Computed values

| compound | space group | method | volume [Å³ per atom] |
|---|---|---|---|
| Mn$_{7}$Os | I4/mmm, #139 | SevenNet-0 (machine-learned potential) | 11 |